{"compound": "InAgS2", "space_group": "C2/m, no. 12", "method": "PBEsol", "D_calc [g/cc]": 5.052, "⟨d_NN⟩ [Å]": 2.390, "mean S–neighbor distance (4 nearest neighbors) [Å]": 2.537, "lab value": "InAgS2 (chalcopyrite, I-42d): density = 5 g/cm³ (low-temperature form)"}
{"compound": "Mo4W5Cr3V2Ta2", "space_group": "I-42m, no. 121", "method": "r2SCAN", "D_calc [g/cc]": 13.36, "⟨d_NN⟩ [Å]": 2.668, "lattice parameter a [Å]": 6.202, "unit-cell edge length c [Å]": 12.43, "mean W–neighbor distance (8 nearest neighbors) [Å]": 2.689, "mean Cr–neighbor distance (8 nearest neighbors) [Å]": 2.685}
{"compound": "SnGe3C", "space_group": "Cm, no. 8", "method": "r2SCAN", "D_calc [g/cc]": 5.814, "⟨d_NN⟩ [Å]": 2.222, "lattice parameter a [Å]": 12.58, "b lattice parameter [Å]": 3.798, "unit-cell edge length c [Å]": 9.525, "angle β between the conventional lattice vectors a and c [°]": 118.9}
{"compound": "AlGa4Sc3As8", "space_group": "Pm, no. 6", "method": "HSE06", "D_calc [g/cc]": 4.297, "⟨d_NN⟩ [Å]": 2.493, "lattice parameter a [Å]": 6.821, "b lattice parameter [Å]": 4.101, "unit-cell edge length c [Å]": 14.37, "angle β between the conventional lattice vectors a and c [°]": 90.07}
{"compound": "Hg2Cu3NaGe2S8", "space_group": "C2, no. 5", "method": "HSE06", "D_calc [g/cc]": 4.979, "⟨d_NN⟩ [Å]": 2.314, "lattice parameter a [Å]": 7.862, "b lattice parameter [Å]": 10.93, "unit-cell edge length c [Å]": 7.891, "angle β between the conventional lattice vectors a and c [°]": 90.05}
{"compound": "Zn3Y3InMg2", "space_group": "Amm2, no. 38", "method": "r2SCAN", "D_calc [g/cc]": 5.177, "⟨d_NN⟩ [Å]": 2.881, "lattice parameter a [Å]": 4.383, "b lattice parameter [Å]": 12.61, "unit-cell edge length c [Å]": 7.267, "mean Mg–neighbor distance (12 nearest neighbors) [Å]": 3.144}
{"compound": "Cu5Pt3Co", "space_group": "Fmm2, no. 42", "method": "r2SCAN", "D_calc [g/cc]": 13.71, "⟨d_NN⟩ [Å]": 2.555, "lattice parameter a [Å]": 3.720, "b lattice parameter [Å]": 11.31, "unit-cell edge length c [Å]": 11.08, "mean Co–neighbor distance (12 nearest neighbors) [Å]": 2.617}
{"compound": "CdHg3Se2S2", "space_group": "Cmm2", "method": "r2SCAN", "D_calc [g/cc]": 7.014, "⟨d_NN⟩ [Å]": 2.592, "lattice parameter a [Å]": 8.545, "b lattice parameter [Å]": 8.557, "unit-cell edge length c [Å]": 6.063, "mean Se–neighbor distance (4 nearest neighbors) [Å]": 2.664}
{"compound": "Sr2BaTe3", "space_group": "C2/c, no. 15", "method": "HSE06", "D_calc [g/cc]": 4.861, "⟨d_NN⟩ [Å]": 3.363, "lattice parameter a [Å]": 8.348, "b lattice parameter [Å]": 14.47, "unit-cell edge length c [Å]": 8.342, "angle β between the conventional lattice vectors a and c [°]": 109.4}
{"compound": "SrCaPd2P2", "space_group": "Pmm2", "method": "r2SCAN", "D_calc [g/cc]": 5.308, "⟨d_NN⟩ [Å]": 2.628, "lattice parameter a [Å]": 4.106, "b lattice parameter [Å]": 4.310, "unit-cell edge length c [Å]": 7.115, "mean Ca–neighbor distance (10 nearest neighbors) [Å]": 3.189}
{"compound": "Hf4Mn2Ir4NiPtAl4", "space_group": "I-42m", "method": "r2SCAN", "D_calc [g/cc]": 13.51, "⟨d_NN⟩ [Å]": 2.669, "lattice parameter a [Å]": 6.184, "unit-cell edge length c [Å]": 12.56, "mean Ni–neighbor distance (8 nearest neighbors) [Å]": 2.693, "mean Pt–neighbor distance (8 nearest neighbors) [Å]": 2.749}
{"compound": "Al4Ag3CuO8", "space_group": "R-3m, no. 166", "method": "HSE06", "D_calc [g/cc]": 6.009, "⟨d_NN⟩ [Å]": 1.938, "lattice parameter a [Å]": 5.758, "unit-cell edge length c [Å]": 17.99, "mean Cu–neighbor distance (2 nearest neighbors) [Å]": 1.938, "mean Ag–neighbor distance (2 nearest neighbors) [Å]": 2.076}